Crystal	Space group	System	Theory	Remark	Result
tetragonal LiZnAsO4	I-4	-	DFT-PBEsol	-	hole mass (harmonic mean over directions) 3.100 m_e; shear modulus (Hill average) 21.30 GPa; Young's modulus (Hill average) 56.92 GPa; elastic constant C11 75.27 GPa; elastic constant C12 41.21 GPa
tetragonal ordered Zr2Si0.75Ge0.25	P422	-	r2SCAN+rVV10	-	density of states within about 0.4 eV of the Fermi level 0.493 states/eV per atom
rhombohedral silver tantalate (AgTaO3)	R-3	-	DSH	-	calculated smallest direct gap 5.201 eV
γ''-NbNi3	-	+2% uniaxial strain along [001], other dimensions held	PET-OMat-S (machine-learned potential)	-	energy relative to the unstrained cell 4.307 meV/atom; uniaxial stress, positive in tension 5.503 GPa
cubic SrLaAgIn	F-43m	-	DFT-r2SCAN	-	electron-phonon coupling constant λ 0.562; electrons' mean free path at 300 K 3.963 nm
Mg2Zn3STe4	R3m	-	DFT (LDA)	-	formation energy -0.6 eV/atom
trigonal Sn2SiS2Se4	P3m1	-	vdW-DF3-opt2	-	volume 23 Å³/atom
tetragonal Co2FeSn	P4/mmm	-	RPA@PBEsol	doubtful: it includes the strain energy of another functional's geometry	formation energy 0.0 eV/atom